Task: estimate the r²SCAN-L result for magnesium replacing tantalum in 2H-S2Ta (site fraction 1/8) (remark: doubtful: it includes the strain energy of another functional's geometry).
Answer: substitutional energy 1.88 eV

Q: What does MACE-MPA-0 (machine-learned potential) give for lithium replacing magnesium in GaMgO4Sc (R3m) (site fraction 1/4)?
A: The substitutional energy is 2.39 eV.

Q: What does r²SCAN+SOC give for gallium replacing germanium (next to 3 Ge, 5 Mo and 2 Si) in Ge4Mo3Si2 (C2/m) (site fraction 1/12) (remark: doubtful: it includes the strain energy of another functional's geometry)?
A: The substitutional energy is -0.16 eV.

Task: estimate the DFT (PBEsol) result for strontium replacing barium in BaO7P2Zn (P-1) (site fraction 1/4) (remark: doubtful: the cell isn't fully relaxed).
Answer: substitutional energy 0.23 eV

Task: estimate the PET-OMAD-S (machine-learned potential) result for gallium replacing aluminum (site 1 of 3) in Al4Au3SnY2 (C222) (site fraction 1/12).
Answer: substitutional energy 0.27 eV

Task: estimate the MACE-MPA-0 (machine-learned potential) result for arsenic replacing selenium (site 2 of 6) in Cd2MgSe3 (Cm) (site fraction 1/12).
Answer: substitutional energy 1.44 eV

Q: What does HSE06 hybrid DFT give for chlorine replacing selenium in Sc2Se (P63/mmc) (site fraction 1/8)?
A: The substitutional energy is 0.37 eV.

Q: What does r2SCAN meta-GGA give for copper replacing magnesium in Al2MgO4 spinel (site fraction 1/8) (remark: doubtful: the run may have ended in a false, metastable or unconverged electronic or spin state)?
A: The substitutional energy is 5.47 eV.

Q: What does DFT (PBEsol) give for a nickel substitutional (14-fold site) in Ti (P6/mmm) (site fraction 1/36)?
A: The substitutional energy is 0.31 eV.

Q: What does MACE-MPA-0 (machine-learned potential) give for platinum replacing copper (site 1 of 2) in AsCu3S4 (I-42m) (site fraction 1/12)?
A: The substitutional energy is 0.74 eV.

Q: What does optB88-vdW give for gallium replacing germanium (next to 3 In) in Ba3Ge4In2 (C2/m) (site fraction 1/12) (remark: doubtful: it includes the strain energy of another functional's geometry)?
A: The substitutional energy is 0.19 eV.

Q: What does r²SCAN+D3(BJ)-ATM give for germanium replacing tin (next to 1 Pt and 1 Sn) in PtSn3Sr3 (P-1) (site fraction 1/12) (remark: doubtful: it includes the strain energy of another functional's geometry)?
A: The substitutional energy is 0.21 eV.

Task: estimate the r2SCAN meta-GGA result for zinc replacing aluminum (3-fold site) in Al5LaRh (P4/mmm) (site fraction 1/20).
Answer: substitutional energy 0.51 eV

Task: estimate the DFT (PBEsol) result for Sn substituting for Ge in Sr2GeO4 (P21/c) (1 in 4).
Answer: substitutional energy 1.73 eV

Q: What does HSE06 hybrid DFT give for tantalum replacing niobium (next to 6 Nb and 2 Ti) in Nb8Ti (I4/mmm) (site fraction 1/24)?
A: The substitutional energy is -0.03 eV.

Q: What does r2SCAN meta-GGA give for iodine replacing selenium (next to 3 Sb) in Ge2Sb4Se3Te5 (Cm) (site fraction 1/9) (remark: doubtful: it includes the strain energy of another functional's geometry)?
A: The substitutional energy is 0.36 eV.